Computed values

ordered KNaSe1.5S1.5 (No. 1); r²SCAN+rVV10 (remark: without LO-TO splitting); maximum zone-center phonon frequency (no LO-TO splitting): 373 cm⁻¹
MgGaF5 (No. 20); r²SCAN+rVV10; enthalpy of formation: -3.33 eV per atom
NaTl2GaF6 (Fm-3m); hybrid DFT (HSE06); calculated smallest direct gap: 5.59 eV
TlPd2Se3 (P-3m1); r²SCAN+rVV10; crystallographic density Dx: 8.04 g/cm3; signed distance to the hull of all other phases (positive above): -49 meV atom⁻¹; cohesive energy per atom: 3.67 eV per atom
Pt2HgTe (No. 187), element: Te; PBEsol, harmonic; lowest zone-centre optic phonon wavenumber calculated with PBEsol (negative when imaginary): 88 cm⁻¹; highest Γ-point phonon frequency without LO-TO splitting (PBEsol): 172 cm⁻¹; lowest cell-doubling zone-boundary phonon frequency from PBEsol (imaginary frequencies given as negative): 31 cm⁻¹; GGA-PBEsol frequency of the leading phonon instability (negative, 0 if absent): 0 cm⁻¹; maximum phonon frequency (PBEsol): 187 cm⁻¹; average phonon frequency (PBEsol): 101 cm⁻¹
BaZnBe2O4 (P-62c); DFT (r2SCAN); m*_DOS,e: 0.59 m_e; lightest principal electron mass: 0.48 m_e; heaviest principal electron mass: 1.00 m_e; vertical energy gap from the conduction band edge to the next band up: 0.34 eV; m*_DOS,h: 2.29 m_e; hole effective mass in the lightest direction: 1.42 m_e
Ta2N (No. 164); DFT-PBEsol; phonon-limited electrical resistivity at room temperature in the lowest-resistivity direction: 10.90 uOhm cm; ratio of the resistivity along the least conductive direction to that along the most conductive: 1.59; resistivity of a square wire of width 8 nm at room temperature: 21.4 uOhm cm
SrPtSn (Pnma); r²SCAN+rVV10; majority-minus-minority spin polarisation of the current: 0.0 %; √⟨v_F²⟩: 5.46 10⁵ m/s; lowest plasma frequency ωp along any direction: 2.91 eV; product of bulk resistivity and electron mean free path: 23.8 10⁻¹⁶ Ω m²; best-axis resistivity scaling figure of merit ρ0 × λ: 19.4 10⁻¹⁶ Ω m²; highest ρλ among the transport axes: 31.9 10⁻¹⁶ Ω m²